{"compound": "β-Si3N4(0001) (surface coverage per nm²: 6.0 Cl, 6.0 NH)", "system": "reaction Mo(CO)6 → Mo(CO)5* + CO, surface cell area 1.50 nm²", "method": "ωB97M-V//r²SCAN+rVV10", "remark": "r2SCAN+rVV10 missed its lab check on barriers", "reaction barrier from the adsorbed state [eV]": 1.45, "ETS − E(separated reactants) [eV]": 1.02}
{"compound": "amorphous SiO2 with 4.1 OH groups per square nanometer", "system": "reaction O-H* + SiMe3(OMe) → O-SiMe2(OMe)* + CH4 (first ligand exchange), 1.45 nm² supercell", "method": "RPBE//r²SCAN+rVV10", "remark": "r2SCAN+rVV10 missed its lab check on barriers; a higher saddle may lie on the way; one patch of a glass that a learned potential made; the reference surface relaxed to a lower form", "energy barrier measured from the adsorbed state [eV]": 1.55, "saddle-point energy relative to the separated reactants [eV]": 1.69, "activation energy of the reverse reaction starting from the adsorbed products [eV]": 2.66, "maximum uphill energy along the full pathway through desorption, from any state to any later one [eV]": 1.69}
{"compound": "Si(100)-(2×1), with one H on each dimer atom, carrying the product of Si-H* + MoCl5 → Si-MoCl4* + HCl", "system": "reaction MoCl4* + H2 → MoHCl3* + HCl, surface cell area 1.18 nm²", "method": "HSE06-D3(BJ)//r²SCAN+rVV10", "remark": "not checked against measurements", "reaction barrier from the adsorbed state [eV]": 0.75, "ETS − E(separated reactants) [eV]": 0.71, "ΔEr for forming the adsorbed products from the non-interacting reactants [eV]": 0.53, "E(separated products) − E(separated reactants) [eV]": 0.76, "byproduct desorption energy, E_des [eV]": 0.22}
{"compound": "pristine TiN(100)", "system": "reaction EtSH → SH* + C2H5* (EtSH = ethanethiol), surface cell area 1.16 nm²", "method": "r²SCAN+rVV10", "remark": "this method missed its lab check on barriers; a lower path may exist", "reaction barrier from the adsorbed state [eV]": 0.93, "ETS − E(separated reactants) [eV]": 0.08}